Simulation summary

Compound, System, Theory, Remark, Binding energy (positive if they attract) (Fermi level at the host's own trapped hole's level) [eV]
ferroelectric orthorhombic hafnium dioxide, Al(Hf)-Sc(Hf) complex, HSE06, the host may rearrange around Al_Hf–Sc_Hf(0); the host may rearrange around Al_Hf(+1); the host may rearrange around Sc_Hf(+1), 0.92